Crystal & Case & Functional & Remark & Result \\
\hline
(Ga, Cl) co-doped anatase TiO2 (1 Ga_Ti + 1 Cl_O in 16 f.u.) & lowest-energy config. found, stress σ = 0, s.g. P1, ideal anatase axes a ≤ b & DFT-LDA & not checked against measurements; the cell is polar, so this may be a frozen ferroelectric's response; includes local shifts around the defects & ionic polarization from formal charges 3.8 μC/cm² \\
AlN, layered hexagonal, buckling suppressed by constraint, B dopant on 8.33% of cation sites & -2% biaxial strain relative to the wurtzite phase's (0001) plane, one Al44B4N48 SQS cell & HSE06 on r2SCAN+rVV10 geometries & not checked against measurements & energy relative to the wurtzite film 520.2 meV per formula unit \\
single Co adatom on one layer of pseudomorphic Nb on Ta(110) & - & RPBE & the same calculation in r2SCAN+rVV10 missed its lab check on metal adatoms; functionals disagree on its spin; the added element's arrangement is assumed & adsorption energy from the free atom (negative if bound) -3.926 eV \\
amorphous Ga2O3 & Ga atom (bonded to 4 O at 1.80 to 1.86 Å), defect-free, quenched sample 3 & r2SCAN with semicore states & such values missed their lab check; a learned potential made the glass & quadrupole coupling C_Q of ⁷¹Ga -19.4 MHz \\